HSE06 run on PbSnSTe (P21/m), (010) slab, film 10.8 angstroms in thickness finished: calculated band-gap energy = 1.0 eV
optB86b-vdW+U run on 1T-HfS2 (P-3m1), Cu substituting for Hf, 1 in 9 (remark: doubtful: the moment doesn't fit the electron count, so bands are partly filled on this k-mesh) finished: total magnetization of the cell = 0.627 μB, largest atomic spin magnetic moment = 0.154 μB